- YAg2Al (space group Fm-3m), (110) surface, 4.8 Å film: HISS work function 3.43 eV
- monoclinic HfTiSe3Te (space group P21/m, No. 11), antimony substituting for titanium (Sb_Ti), substitution level 1/4: HSE06+D3(BJ) (remark: doubtful: it includes the strain energy of another functional's geometry) substitution energy 3.14 eV
- orthorhombic HfZrAg2 (space group Cmm2, No. 35): r²SCAN density of states within about 0.4 eV of the Fermi level 0.503 states/eV per atom, shear modulus (Hill average) 53.32 GPa, Young's modulus (Hill average) 139.4 GPa, Poisson's ratio (Hill average) 0.308, longitudinal speed of sound in a polycrystal 4.327 km/s, transverse speed of sound in a polycrystal 2.280 km/s
- HfTiSi (space group P4/nmm): GGA-PBEsol density of states within about 0.2 eV of the Fermi level 0.797 states/eV per atom, shear modulus (Hill average) 69.53 GPa, Young's modulus (Hill average) 180.3 GPa, elastic constant C11 186.0 GPa, elastic constant C12 141.8 GPa, elastic constant C13 93.00 GPa
- monoclinic Zr5N5O2 (space group C2/m, No. 12), neutral missing zirconium atom (v_Zr) (next to 5 N and 1 O), 36-atom supercell, elemental reference states: r²SCAN formation energy 6.59 eV
- Cs2RbInI4 (space group P2/m), neutral Rb-on-Cs antisite (site 2 of 2), 32-atom cell, from the pure elements: SCAN+rVV10 (remark: doubtful: it includes the strain energy of another functional's geometry) formation energy 0.13 eV
- monoclinic MgCd4Zn3S8 (space group Cm, No. 8), neutral missing sulfur atom (v_S) (site 8 of 8), 32-atom supercell, elemental reference states: PET-OMat-S+D3(BJ) (machine-learned potential) formation energy 2.97 eV
- WC-type MoN (space group P-6m2, No. 187), scandium substituting for molybdenum (Sc_Mo), with 25% scandium: GGA-PBEsol density of states within about 0.4 eV of the Fermi level 0.284 states/eV per atom